First-principles data

Pt<sub>7</sub>Sb (Fm-3m, no. 225) by r²SCAN -> energy of formation -0.10 eV/atom
CuRh3 (Pm-3m) by PBE -> energy of formation 0.10 eV/atom
TiTaGe<sub>2</sub> (R-3m, no. 166) by PBEsol -> energy of formation -0.27 eV/atom
Cu<sub>3</sub>Rh (Pm-3m, no. 221) by PET-OMAD-S (machine-learned potential) -> energy of formation 0.06 eV/atom
MgGeN<sub>2</sub> (R3m, no. 160) by PBEsol -> energy of formation -0.49 eV/atom
NiAg (I4<sub>1</sub>/amd, no. 141) by PET-OMat-S (machine-learned potential) -> energy of formation 0.27 eV/atom
LT-TiPtGe by LDA -> energy of formation -0.91 eV/atom
TiWMoAl (F-43m, no. 216) by LDA -> energy of formation -0.14 eV/atom